First-principles data

Calculations on a random distribution of silicon vacancies in TiSi in Pnma, No. 62 (3.1 per 100 lattice sites, or 6% of the Si sites, begun with parallel moments) with GGA-PBEsol (remark: relaxed without spin) yield a typical Si–Si nearest-neighbor distance of 2.38 Å, a typical dNN(Si→Ti) of 2.54 Å and a typical Ti–Ti nearest-neighbor distance of 3.15 Å.
With GGA-PBEsol, we obtain for W60Si15N25 in the amorphous state (melt-quenched) (remark: a learned potential made the glass) a typical Si–Si nearest-neighbor distance of 2.71 Å, a Si-to-closest-N separation (typ.) of 2.85 Å, a Si-to-closest-W separation (typ.) of 2.49 Å, a typical N–N nearest-neighbor distance of 2.60 Å, a N-to-closest-W separation (typ.) of 2.01 Å and a typical W–W nearest-neighbor distance of 2.68 Å.